Calculated properties

Within WC, K₂Li₄BiAs (space group Pmm2) (remark: doubtful: it includes the strain energy of another functional's geometry) is found to have an excess enthalpy over a mechanical mixture of Pmmn KLi₂As and Pmmn KLi₂Bi of 11.03 meV/atom.